DFT (r2SCAN) run on SiC [F-43m], C vacancy at the Si core of the 90° Shockley partial, Burgers vector 1/6⟨112⟩, line along ⟨110⟩, glide plane (111), core structure: glide set, with the double-period reconstruction, one defect per 12.3 Å of line (remark: this method missed its lab check in Si) finished: Eb to the dislocation (Eb > 0 attractive), EF − E_VBM = 0.52 eV = 1.37 eV, Eb to the dislocation (Eb > 0 attractive), EF − E_VBM = 1.72 eV = 2.60 eV
HSE06 on r2SCAN geometries run on GaAs [F4̄3m], substitutional Ni on the Ga site at the Ga-core vacancy-type Frank partial, Burgers vector 1/3⟨111⟩, line along ⟨110⟩, fault plane (111), lowest core structure found, one defect per 16.0 Å of line (remark: the same calculation in r2SCAN missed its lab check in Si) finished: Eb to the dislocation (Eb > 0 attractive), EF − E_VBM = 0.1 eV = 1.14 eV, Eb to the dislocation (Eb > 0 attractive), EF − E_VBM = 1.22 eV = 1.01 eV